DFT results

GeSb2Te4 (R-3m), neutral V_Te (next to 3 Sb and 3 Te), 28-atom supercell, referenced to the pure elements / PET-OMAD-S (machine-learned potential) / E_f 0.51 eV
Ga2In2Se3Te (P3m1), neutral V_In (next to 1 Ga and 3 Te), 32-atom supercell, referenced to the pure elements / PBE+rVV10L (remark: doubtful: it includes the strain energy of another functional's geometry) / E_f 0.84 eV